DFT results

BaMg2Si2 (I4/mmm), (101) surface | GGA-PBE | surface energy γ: 0.79 J/m^2
(041) La2Ni2Cd surface (Cmmm, No. 65), spin-restricted | r²SCAN+rVV10 | surface energy γ: 1.03 J/m^2
(110) Li5Pd8Bi3 surface (Pm-3m, No. 221) | r²SCAN+rVV10 | surface energy γ: 0.96 J/m^2
(001) Ca2HfZrSb2 surface (P-4m2, No. 115) | r²SCAN+rVV10 | surface energy γ: 0.57 J/m^2
(010) Si2N3H surface (Cmc2_1, No. 36) | r²SCAN+rVV10 | surface energy γ: 2.14 J/m^2
W5Si3 (I4/mcm), (001) surface | r²SCAN | surface energy γ: 2.43 J/m^2
Li2MgPb (Fm-3m), (110) surface | r²SCAN | surface energy γ: 0.56 J/m^2
Mg2NiSi (P63/mmc), (0001) surface, no spin | r²SCAN | surface energy γ: 0.77 J/m^2
(310) SrLa3AlTe3 surface (Pm-3m, No. 221) | r²SCAN+rVV10 | surface energy γ: 0.80 J/m^2
NaAlS2 (P3m1), (10-10) surface | r²SCAN+rVV10 (remark: may be polar) | surface energy γ: 0.24 J/m^2
(100) Hf2N2Po surface (P2_1/m, No. 11) | r²SCAN+rVV10 | surface energy γ: 0.86 J/m^2
Ir3Si (I4/mcm), (001) surface | r²SCAN | surface energy γ: 2.79 J/m^2
(001) LaZrSb surface (P4/nmm, No. 129) | GGA-PBE | surface energy γ: 0.58 J/m^2
(001) RbAlSi surface (P4/nmm, No. 129) | GGA-PBE | surface energy γ: 0.03 J/m^2
(211) cubic ZrO surface | GGA-PBE (remark: perhaps lowered by a distortion) | surface energy γ: 0.42 J/m^2
(111) IrPtSi surface (Pnma, No. 62) | r²SCAN | surface energy γ: 2.40 J/m^2
(101) Na3TaI2F6 surface (P-1, No. 2) | r²SCAN+rVV10 (remark: perhaps lowered by a distortion) | surface energy γ: 0.25 J/m^2
(10-14) calcite LuBO3 surface | r²SCAN+rVV10 | surface energy γ: 1.17 J/m^2
(111) Pa3PbB surface (Pm-3m, No. 221) | r²SCAN+rVV10 | surface energy γ: 1.69 J/m^2
(11-21) Ca2RhSi3 surface (P6/mmm, No. 191) | r²SCAN | surface energy γ: 1.10 J/m^2
BaAgSb (P63/mmc), (10-13) surface | r²SCAN (remark: perhaps lowered by a distortion) | surface energy γ: 0.67 J/m^2
(001) VMn surface (P4/nmm, No. 129), spin-restricted | GGA-PBE | surface energy γ: 3.13 J/m^2
(112) Os2Be surface (I4/mcm, No. 140) | GGA-PBE | surface energy γ: 2.99 J/m^2
(10-10) Zr5SiSb3 surface (P6_3/mcm, No. 193) | r²SCAN | surface energy γ: 1.20 J/m^2